DFT results

Cu2ZnGeTe4 in I-4 by revM11 (remark: doubtful) => computed bandgap energy 4.59 eV
Hf5Pt3 in P-4m2 by r²SCAN => computed bandgap energy 0.00 eV
CdSn3Sr2 in Cm by PBEsol => computed bandgap energy 0.00 eV
CNbSe2Ta in P3m1 by r²SCAN+rVV10 => computed bandgap energy 0.00 eV
Se2V in R-3m by HSE06+D3(BJ) => computed bandgap energy 0.00 eV
LuO4Sr in Cm by LDA+U (remark: doubtful: a missing or small moment may come from starting with too little spin, or none) => computed bandgap energy 0.00 eV
GaKS4Si in I-4 by HSE06 => computed bandgap energy 4.32 eV
CSiVZr in P-3m1, on the lattice of TiVCSi by HSE06 => computed bandgap energy 0.00 eV